Simulation summary

Calculations on tetragonal Pt2Co3Si10 in I4/mmm, #139 (at the lattice parameters of Co3Ni2Si10) with DFT-r2SCAN yield a N(E) within ~0.4 eV of EF of 0.186 states/eV per atom.
With PBE+D3(BJ), we obtain for monoclinic CuIrAs2I2 in P21/c, #14 (under 2 GPa pressure) a N(E) within ~0.4 eV of EF of 0.471 states/eV per atom.